Simulation summary

LaInTeSe in Pm, #6 | HSE06 | calculated bandgap: 0.52 eV